According to DFT (PBEsol), a TaVO₅(100) slab (Pmn2₁) (7.5 Å thick) has a theoretical E_gap of 1.95 eV.
At the PBE+D3(BJ) level, a sheet of TiS2 (P-3m1) (4 layers) shows a N(E) within ~0.2 eV of E_F of 0.158 states/eV per atom.
According to r2SCAN meta-GGA, PbSiGe₂ (Pmm2) has a N(E) within ~0.4 eV of E_F of 0.071 states/eV per atom.
According to DFT (PBEsol), the (11-20) surface of CdZnTe2 (R3m) (4.5 Å film) has an ionisation energy of 5.45 eV.
According to DFT (PBEsol), a TiSi(101̄0) slab (P6₃/mmc) (5.9 Å thick) has a mean nearest-neighbour distance of 2.486 Å, a film thickness t from the outermost nuclear positions of 4.391 Å and a shortest nearest-neighbor distance of 2.479 Å.
According to DFT (PBEsol), a Pb₅Sb(101̄0) slab (R32) (5.2 Å thick) has a mean nearest-neighbour distance of 3.167 Å, a film thickness t from the outermost nuclear positions of 3.260 Å and a shortest nearest-neighbor distance of 2.995 Å.
According to PET-MAD-S 1.6 (machine-learned potential), a MgZn₃O₄(112̄0) slab (P3m1) (8.2 Å thick) has a surface energy σ of 1.26 J/m².
At the PET-OMAD-S (machine-learned potential) level, a neutral Ge vacancy (4-fold site) in GeSi2N4 (R3m) (28-atom cell, from the pure elements) shows an energy of formation of 9.02 eV.
At the DFT-LDA level, a Cd₂SeTe(112̄0) slab (P3m1) (8.8 Å thick) shows an ionisation energy of 5.73 eV.
According to PET-OMat-S (machine-learned potential), a Be atom occupying a Zn lattice site (next to 1 S and 3 Te) in Cd₃Zn₂S₄Te (Cm) (1 of 6 replaced) has a substitutional energy of -0.15 eV.
At the DFT (PBEsol) level, Ag₃Al (I4/mmm) shows a V/N of 16.2 Å3/atom.
At the DFT (PBEsol) level, a fcc Cu(001) slab (5.4 Å thick) (remark: doubtful) shows a N(E) within ~0.2 eV of E_F of 0.361 states/eV per atom.
According to optB88-vdW, a neutral Cu interstitial in Ga2AsSb (P3m1) (36-atom cell) has a N(E) within ~0.4 eV of E_F of 0.164 states/eV per atom.
At the DFT (PBEsol) level, a C atom occupying a N lattice site in ZrMoN₂ (P6̄m2) (1 of 18 replaced) shows a N(E) within ~0.4 eV of E_F of 0.520 states/eV per atom.
At the DFT (PBEsol) level, an alpha-Ga₂O₃(0001) slab (9.0 Å thick) shows an E_vac − E_CBM of 4.07 eV. Experiment gives Ga2O3 (C2/m) an electron affinity of 4 eV (approximate).
According to DFT-LDA, a (110) film of MgO (about 8 Å thick) has an E_vac − E_CBM of 2.89 eV.